DFT results

* clean MgO(100) after replacing O with 2 F at 5.7 nm⁻², recoil ejection of Mg from the surface, outward normal kick, Mg site with 1 Mg-O and 4 Mg-F bonds to the surface, 0.16 Å down from the uppermost atom, 1.41 nm² surface cell at 0 K: HSE06 on r²SCAN geometries (remark: not checked against measurements) rigid dissociation energy for loss of neutral Mg (no atoms relaxed) 12.48 eV